Relaxed structures from a DFT study of the etch step (*Ge)(*GeH)GeCl2 + Cl(g) → Ge-Cl-Ge, with the radical bridging the two atoms whose bond has parted (Cl• breaking the Ge-Ge chain bond; once the site has reacted with 1 HCl) on Ge(110), with one H on each top Ge atom

They can include metastable forms and reference structures, such as a clean host or a free molecule. Learned potentials proposed many of the starting structures, and made any amorphous part.

A slab (Cl3Ge60H24, net moment 1 μB), relaxed in r2SCAN+rVV10 with the first 24 atoms held:
87
Lattice="11.9997 0 0 0 11.3135 0 0 0 27.5" pbc="T T F"
H 2 0.518 6
H 6 0.518 6
H 10 0.518 6
H 0 3.724 6
H 4 3.724 6
H 8 3.724 6
H 2 6.175 6
H 6 6.175 6
H 10 6.175 6
H 0 9.381 6
H 4 9.381 6
H 8 9.381 6
Ge 2 1.414 7.253
Ge 6 1.414 7.253
Ge 10 1.414 7.253
Ge 0 2.828 7.253
Ge 4 2.828 7.253
Ge 8 2.828 7.253
Ge 2 7.071 7.253
Ge 6 7.071 7.253
Ge 10 7.071 7.253
Ge 0 8.485 7.253
Ge 4 8.485 7.253
Ge 8 8.485 7.253
Ge 2.005 0.001 9.235
Ge 4.001 4.238 9.246
Ge 7.998 4.243 9.229
Ge 11.998 4.24 9.233
Ge 2 5.65 9.23
Ge 5.999 5.653 9.233
Ge 9.998 5.655 9.232
Ge 0.002 9.905 9.227
Ge 4.003 9.898 9.238
Ge 7.999 9.898 9.237
Ge 6.001 11.312 9.237
Ge 9.998 11.312 9.229
Ge 1.999 1.414 11.232
Ge 9.991 1.413 11.216
Ge 4.01 2.813 11.245
Ge 8 2.837 11.22
Ge 11.995 2.823 11.223
Ge 1.989 7.069 11.215
Ge 5.998 7.064 11.228
Ge 10.002 7.073 11.221
Ge 3.998 8.476 11.224
Ge 7.993 8.485 11.229
Ge 11.996 8.488 11.211
Ge 6.011 1.403 11.252
Ge 0.003 4.229 13.218
Ge 8.036 4.248 13.211
Ge 4.035 4.279 13.211
Ge 1.992 5.663 13.213
Ge 6.043 5.67 13.239
Ge 10.02 5.669 13.216
Ge 4.005 9.882 13.233
Ge 7.984 9.897 13.236
Ge 11.983 9.899 13.198
Ge 2.004 11.283 13.202
Ge 9.987 11.302 13.195
Ge 5.985 11.308 13.252
H 6.797 1.887 14.948
Ge 8.027 2.794 15.149
Ge 1.909 1.342 15.201
Ge 9.975 1.382 15.176
Ge 11.942 2.772 15.172
Ge 1.96 7.103 15.181
Ge 6.001 7.086 15.217
Ge 9.998 7.087 15.195
Ge 3.981 8.44 15.193
Ge 8 8.469 15.21
Ge 11.977 8.496 15.178
Ge 3.453 3.201 15.334
H 2.674 4.286 16.092
H 10.017 0.49 16.421
H 7.908 3.608 16.435
H 11.977 3.649 16.436
H 10.022 6.181 16.439
H 11.989 9.398 16.424
H 1.963 0.506 16.485
H 5.996 6.169 16.454
H 1.916 6.255 16.461
H 3.947 9.312 16.46
H 8.014 9.369 16.457
Ge 5.399 0.327 16.929
Cl 4.997 2.932 16.952
Cl 7.346 0.588 17.975
Cl 4.097 11.279 18.683

A slab (Cl3Ge60H24, net moment 1 μB), relaxed in r2SCAN+rVV10 with the first 24 atoms held:
87
Lattice="11.9997 0 0 0 11.3135 0 0 0 25" pbc="T T F"
H 2 0.518 6
H 6 0.518 6
H 10 0.518 6
H 0 3.724 6
H 4 3.724 6
H 8 3.724 6
H 2 6.175 6
H 6 6.175 6
H 10 6.175 6
H 0 9.381 6
H 4 9.381 6
H 8 9.381 6
Ge 2 1.414 7.253
Ge 6 1.414 7.253
Ge 10 1.414 7.253
Ge 0 2.828 7.253
Ge 4 2.828 7.253
Ge 8 2.828 7.253
Ge 2 7.071 7.253
Ge 6 7.071 7.253
Ge 10 7.071 7.253
Ge 0 8.485 7.253
Ge 4 8.485 7.253
Ge 8 8.485 7.253
Ge 2.011 0 9.233
Ge 4.006 4.243 9.224
Ge 7.99 4.235 9.234
Ge 11.997 4.239 9.23
Ge 2.001 5.655 9.227
Ge 5.998 5.665 9.236
Ge 9.995 5.665 9.24
Ge 0.014 9.918 9.214
Ge 7.989 9.905 9.23
Ge 9.996 11.294 9.214
Ge 6.002 0.009 9.28
Ge 4.006 9.901 9.252
Ge 2.006 1.379 11.25
Ge 9.99 1.365 11.208
Ge 4.001 2.784 11.192
Ge 8.011 2.796 11.213
Ge 11.983 2.773 11.184
Ge 2.002 7.092 11.196
Ge 5.989 7.099 11.214
Ge 10.018 7.166 11.177
Ge 0.026 8.548 11.221
Ge 7.98 8.533 11.246
Ge 3.992 8.515 11.277
Ge 5.995 1.382 11.351
Ge 4.021 4.23 13.115
Ge 11.97 4.241 13.1
Ge 8.104 4.351 13.067
Ge 1.985 5.57 13.097
Ge 6.034 5.616 13.144
Ge 10.063 5.757 13.125
Ge 9.986 0 13.24
Ge 2.021 0.031 13.312
Ge 0.011 9.921 13.26
Ge 7.986 9.89 13.306
Ge 3.953 9.811 13.391
Ge 5.944 11.265 13.433
H 6.755 2.534 15.016
Ge 11.943 2.932 15.12
Ge 8.196 3.107 15.108
Ge 1.905 6.872 15.098
Ge 9.997 1.496 15.157
Ge 6.027 6.937 15.158
Ge 10.011 7.065 15.174
Ge 3.933 8.143 15.224
Ge 0.026 8.415 15.18
Ge 7.979 8.392 15.228
Ge 1.858 1.479 15.301
Ge 5.591 1.034 15.743
H 4.037 4.169 15.755
Ge 3.817 2.698 16.144
H 11.891 3.859 16.345
H 1.824 5.95 16.328
H 10.029 0.672 16.447
H 8.212 3.999 16.35
H 6.083 5.995 16.375
H 10.048 6.101 16.372
H 1.515 0.54 16.466
H 0.111 9.259 16.463
H 7.953 9.253 16.5
H 3.82 8.64 16.654
Cl 4.311 10.94 16.882
Cl 7.2 0.909 17.237
Cl 3.543 2.826 18.299
